At the r2SCAN level, a (110) slab of MnBiO₄ (thickness: approx. 8 Å, indexing: ordered cell) shows a largest spin moment on one atom of 2.446 μB.
According to r²SCAN+rVV10, the (001) surface of FeSbSe (P2₁/c) (11.3 Å thick film) has a largest spin moment on one atom of 2.828 μB.
At the r2SCAN level, the point defect Vac_Sb× (site 2 of 2) in In₂Al₅As₅Sb₂ (Cm) (supercell size: 42 atoms) shows a largest spin moment on one atom of 0.090 μB.
According to HSE06, Ba₂Sr₂TiCoO₈ (Amm2) has a largest spin moment on one atom of 1.023 μB.
According to PBEsol, the point defect Cd_Ni in InNiO₃ (R3c) (1/8 substitution) has a largest spin moment on one atom of 1.210 μB.
According to r²SCAN+rVV10, MnZnTi₂O₆ (R3) has a largest spin moment on one atom of 4.221 μB.
At the rMS-RPBEl level, Cs₆Li₆Fe₆AsS₁₁ (P1) shows a largest spin moment on one atom of 3.364 μB.
At the PBE0 level, Ti substituting for W in 2H-WTe2 (P63/mmc) (5.56% Ti) shows a largest spin moment on one atom of 0.253 μB.
According to optB88-vdW, manganese tungstate (Cmcm) (remark: not the ground state) has a largest spin moment on one atom of 4.521 μB. Experiment gives MnWO4 (P2/c) an ordered moment of 4.42 μB (for Mn).
According to MS-PBEl, N substituting for O in AlNbO4 (F-43m) (1 in 16) (remark: doubtful: differences from other cells or methods may come from unequal k-meshes, smearings or other settings) has a largest spin moment on one atom of 0.581 μB.
At the HSE06 level, hexagonal TbH₃O₃ shows a largest spin moment on one atom of 5.944 μB.
At the PBEsol level, ferrous pyrophosphate (C2/m) shows a largest spin moment on one atom of 3.370 μB.